Calculated properties

TmPt9Sn2 in P-3m1, (0001) surface
functional: the study of adsorption in HSE06+D4 (starting from r2SCAN's structures)
adsorption energy of H by HSE06+D4: -0.88 eV
adsorption energy of S by HSE06+D4: -1.45 eV
adsorption energy of H less that of S by HSE06+D4: 0.57 eV

MgZnSiO4 in #62
functional: r2SCAN
net moment: 0.00 μB per atom

ordered CdTe0.75Se0.25 in #25
functional: HSE06
calculated band gap: 1.39 eV

Mg2PdGeO6 in #146
functional: HSE06
calculated least direct gap: 3.85 eV

Ag9Ta8O24 in R-3, (10-14) surface
functional: r2SCAN
remark: perhaps lowered by a distortion
surface energy: 0.47 J/m²

Cs2Be17NiHf18Te18 in #5
functional: r2SCAN+rVV10
calculated band gap: 0.00 eV

ZnAl2S4 in #227
functional: HSE06
calculated band gap: 3.43 eV
experiment: band gap = 3.42 eV (spinel)

Cs8Pb7HgBr24 in #2
functional: r2SCAN
electronic permittivity by r2SCAN: 4.21

Ir3PdSn4 in P21/c
functional: LDA
volume: 18.9 Å³ per atom

InGaO3 in Pnma
functional: r2SCAN
density: 7.35 g/cm³
energy above competing phases: 58 meV/atom
cohesive energy: 4.66 eV/atom

Y2Bi12ScIrO24 in #148
functional: r2SCAN
energy of formation: -1.69 eV per atom

MgHf2N3 in Immm, (130) surface
functional: r2SCAN
work function: 1.92 eV

PtTe in P63/mmc
functional: r2SCAN
energy of formation: -0.19 eV per atom

Na2ZnNiO4 in P2/c, neutral O vacancy
functional: r2SCAN+U
change of the net moment by a vacancy: 0.00 μB

PdSn2 (211) surface in #140
functional: r2SCAN
surface energy: 0.54 J/m²

Sr9Bi2Te6 (010) surface in #14
functional: r2SCAN+rVV10
remark: may be polar
surface energy: 0.70 J/m²

Ni3Mo4O15 in #2
functional: r2SCAN+U+rVV10
density: 5.16 g/cm³
energy above competing phases: 36 meV/atom

V6O7 in R-3
functional: HSE06
energy of formation: -2.58 eV per atom

HfNb3Se2 (201) surface in #12
functional: r2SCAN+rVV10
work function: 3.95 eV

V57Te7 in Im-3m
functional: r2SCAN
remark: the magnetic order is undecided
net moment: 0.00 μB per atom

Tl3VO4 (011) surface in #44
functional: r2SCAN
surface energy: 0.24 J/m²

CuI in P-3m1
functional: r2SCAN
shear modulus: 8.3 GPa
Young's modulus: 21.4 GPa

Zr19TiSnSb12N3 in #1
functional: r2SCAN
bulk modulus: 114 GPa

LiHf2O4F in #63
functional: HSE06
net moment: 0.00 μB per atom